Simulation summary

TaCsBr₆ [C2/m] / DFT-PBEsol / formation enthalpy -1.33 eV per atom
GaPdNb₆ [P-3] / SCAN+rVV10 (remark: doubtful: it includes the strain energy of another functional's geometry) / formation enthalpy -0.26 eV per atom